Simulation summary

Task: estimate the DFT (r2SCAN) result for Ag7Au3Sb (P3m1).
Answer: colour parameter L* 86, a* value 2, CIELAB b* (+ yellow, − blue) 9 and CIELAB chroma 9

Q: What does DFT (r2SCAN) give for PdSbF6 (Fm-3m)?
A: The absolute local spin moment on Pd including SOC is 1.03 Bohr magnetons and the total spin mag. moment incl. SO coupling is 1.01 μB per formula unit.

Task: estimate the DFT (r2SCAN) result for Au1 Ca4 Pd3 (Pmm2, orthorhombic).
Answer: heat of formation -0.7 eV per atom

Q: What does DFT (r2SCAN) give for Al2 Cr1 In1 Se6 (C2/c, monoclinic)?
A: The magnitude of the Al quadrupole coupling constant is 3.55 MHz, the highest ν_NQR(Al) is 0.952 MHz, the principal component of the electric field gradient at the chromium site is -0.62 ×10²¹ V/m², the asymmetry parameter η of the Cr EFG tensor is 0.20, the magnitude of the Cr quadrupole coupling constant is 2.24 MHz and the highest ν_NQR(Cr) is 1.13 MHz.

Q: What does r2SCAN+U give for Ba2 Mn1 O6 Pt1 (P-3m1, trigonal)?
A: The first-neighbor distance r(Mn–O) is 1.91 Å, the first-neighbor distance r(Pt–O) is 2.02 Å and the first-neighbor distance r(Ba–O) is 2.86 Å.

Task: estimate the r2SCAN+rVV10 result for As1 La8 P3 Te4 (R-3m, rhombohedral).
Answer: average net Bader charge per La atom 1.60 e, average net Bader charge per As atom -1.80 e, average net Bader charge per P atom -1.88 e and average net Bader charge per Te atom -1.34 e

Q: What does hybrid DFT (HSE06) give for Hg(SeH)Br (Cm)?
A: The computed smallest direct gap is 2.16 eV, the computed band gap with SOC is 2.09 eV and the computed Eg^dir (with SOC) is 2.11 eV.

Q: What does DFT (r2SCAN) give for TiTaSbO6 (P-1)?
A: The effective mass of electrons at an angle of 2° to [1−10] is 2.0 m₀, the effective mass of electrons at an angle of 19° to [110] is 7.3 m₀ and the effective mass of electrons at an angle of 10° to the crystallographic c axis is 14 m₀.

Task: estimate the r2SCAN+rVV10 result for C18H12O14Yb2 (P-1).
Answer: elastic tensor component C24 6.7 GPa, elastic tensor component C25 -8.5 GPa, elastic tensor component C26 -8.4 GPa, elastic tensor component C34 23.5 GPa, elastic tensor component C35 -12.5 GPa and elastic tensor component C36 9.5 GPa

Task: estimate the DFT (r2SCAN) result for La2TiPd3Ge4 (P-4m2).
Answer: elastic shear modulus 39.9 GPa, Young modulus 107 GPa, Poisson's ratio σ 0.34, density 7.85 g/cm³, bulk modulus B 112 GPa and universal anisotropic index 0.21

Q: What does DFT (r2SCAN) give for Au2 La5 Si2 (Cmce, orthorhombic)?
A: The Si–Si nearest-neighbor distance is 2.56 Å, the first-neighbor distance r(La–Au) is 3.13 Å and the first-neighbor distance r(La–Si) is 3.17 Å.

Q: What does DFT (r2SCAN) give for the 119Sn Mössbauer spectrum of In6 Mg1 Sn2 (P-3m1, trigonal)?
A: The Sn Mössbauer isomer shift with respect to CaSnO3 or SnO2 is 2.44 mm/s, the Sn Mössbauer ΔEQ is 0.72 mm/s, the principal component of the electric field gradient at the tin site is -8.72 ×10²¹ V/m² and the asymmetry parameter η of the Sn EFG tensor is 0.00.

Q: What does hybrid DFT (HSE06) give for C6H12CuN2O4 (P21/c, monoclinic)?
A: The computed smallest direct gap is 4.12 eV.

Q: What does r2SCAN shifted to the HSE06 gap give for HoAgSe2 (P212121)?
A: The na(589 nm) is 2.93, the refractive index at 589 nm for light polarized along b is 3.03 and the real part of the refractive index for E ∥ c at 589 nm is 3.02.

Q: What does r2SCAN+rVV10 give for Cl6 Cs3 P1 (P21/c, monoclinic)?
A: The computed bandgap energy is 3.3 eV.

Q: What does r2SCAN+rVV10 give for Cu1 Te2 Zn1 (R3m, rhombohedral)?
A: The heat of formation is -0.3 eV per atom.

Task: estimate the r2SCAN+SOC result for C4H4ON2S (P-1, triclinic).
Answer: energy separation of the spin-split valence bands 0.00 meV, coefficient α of the SOC-induced valence-band spin splitting 0.00 eV Å, conduction band spin-splitting energy 0.00 meV and spin-splitting coefficient α for conduction electrons 0.00 eV Å

Task: estimate the DFT (r2SCAN) result for Au8 Mg1 (I4/mmm, tetragonal).
Answer: volume-normalised absorption cross-section of a small spherical particle in water over 400–700 nm 31 μm²/μm³ and volume-normalised absorption cross-section of a small spherical particle in water over 700–1350 nm 1.4 μm²/μm³

Task: estimate the DFT (r2SCAN) result for Ag1 Al4 Ge2 Y1 (R-3m, rhombohedral).
Answer: average volume per atom 20 Å^3/atom

Q: What does DFT (r2SCAN) give for Ba1 In1 O5 Ta1 (C2/c, monoclinic)?
A: The average volume per atom is 16 Å^3/atom.

Task: estimate the DFT (r2SCAN) result for Ti1 V1 Zr2 (Fm-3m, cubic).
Answer: average net Bader charge per Zr atom 0.45 e, average net Bader charge per Ti atom 0.10 e and average net Bader charge per V atom -0.99 e

Q: What does DFT (r2SCAN) give for Rh3 Sc2 Sn1 (P-3m1, trigonal)?
A: The heat of formation is -1.0 eV per atom.

Q: What does hybrid DFT (HSE06) give for Ag2 Ba1 Cu1 O8 V2 (P-1, triclinic)?
A: The computed bandgap energy is 3.1 eV.

Task: estimate the DFT (r2SCAN) result for Cu1 Ti3 (P4/mmm, tetragonal) (remark: metallic, and in good metals electrons carry most of the heat).
Answer: ratio of bulk to shear moduli (K/G) 2.23, compressional wave velocity 6.05 km s⁻¹, sound velocity vT (shear mode) 3.20 km s⁻¹, average speed of sound 3.58 km s⁻¹, TD 426 K and κ_min 1.1 W/(m·K)